Simulation summary

According to binary-encounter-Bethe (BEB) theory on Hartree-Fock orbitals with an ωB97M-V threshold, gaseous MnCp(CO)(PH3) (name: carbonyl(cyclopentadienyl)(phosphine)manganese) (remark: not checked against measurements; a ground state's spin is unsure) has a total electron-impact ionization cross section at 50 eV of 19.5 Å², a total electron-impact ionization cross section at 70 eV of 20.9 Å², a total electron-impact ionization cross section at 100 eV of 20.7 Å², a total electron-impact ionization cross section at 200 eV of 16.9 Å², a total electron-impact ionization cross section at 500 eV of 10.2 Å² and a total electron-impact ionization cross section at 1000 eV of 6.27 Å². At the binary-encounter-Bethe (BEB) theory on G0W0 levels//ωB97X-D3(BJ) level, gaseous Mo(CO)5(NMe3) (name: pentacarbonyl(trimethylamine)molybdenum) (remark: not checked against measurements) shows a total electron-impact ionization cross section at 50 eV of 30.2 Å², a total electron-impact ionization cross section at 70 eV of 32.7 Å², a total electron-impact ionization cross section at 100 eV of 32.6 Å², a total electron-impact ionization cross section at 200 eV of 26.8 Å², a total electron-impact ionization cross section at 500 eV of 16.2 Å² and a total electron-impact ionization cross section at 1000 eV of 9.95 Å². According to binary-encounter-Bethe (BEB) theory on G0W0 levels//ωB97X-D3(BJ), gaseous Ir(EtCp)2 (name: bis(ethylcyclopentadienyl)iridium) (remark: not checked against measurements) has a total electron-impact ionization cross section at 50 eV of 44.8 Å², a total electron-impact ionization cross section at 70 eV of 46.4 Å², a total electron-impact ionization cross section at 100 eV of 44.5 Å², a total electron-impact ionization cross section at 200 eV of 34.7 Å², a total electron-impact ionization cross section at 500 eV of 20.1 Å² and a total electron-impact ionization cross section at 1000 eV of 12.1 Å². According to binary-encounter-Bethe (BEB) theory on G0W0 levels//ωB97X-D3(BJ), gaseous InH2(NMe3) (name: dihydrido(trimethylamine)indium) (remark: not checked against measurements) has a total electron-impact ionization cross section at 50 eV of 16.4 Å², a total electron-impact ionization cross section at 70 eV of 17.1 Å², a total electron-impact ionization cross section at 100 eV of 16.6 Å², a total electron-impact ionization cross section at 200 eV of 13.2 Å², a total electron-impact ionization cross section at 500 eV of 7.86 Å² and a total electron-impact ionization cross section at 1000 eV of 4.81 Å². According to binary-encounter-Bethe (BEB) theory on G0W0 levels//ωB97X-D3(BJ), gaseous ZrHF (name: fluorohydridozirconium) (remark: not checked against measurements) has a total electron-impact ionization cross section at 50 eV of 7.28 Å², a total electron-impact ionization cross section at 70 eV of 7.46 Å², a total electron-impact ionization cross section at 100 eV of 7.17 Å², a total electron-impact ionization cross section at 200 eV of 5.70 Å², a total electron-impact ionization cross section at 500 eV of 3.40 Å² and a total electron-impact ionization cross section at 1000 eV of 2.08 Å². According to binary-encounter-Bethe (BEB) theory on G0W0 levels//ωB97X-D3(BJ), gaseous Zr(NMe2)(OH)2 (name: (dimethylamido)dihydroxozirconium) (remark: not checked against measurements) has a total electron-impact ionization cross section at 50 eV of 17.6 Å², a total electron-impact ionization cross section at 70 eV of 18.6 Å², a total electron-impact ionization cross section at 100 eV of 18.2 Å², a total electron-impact ionization cross section at 200 eV of 14.6 Å², a total electron-impact ionization cross section at 500 eV of 8.66 Å² and a total electron-impact ionization cross section at 1000 eV of 5.27 Å².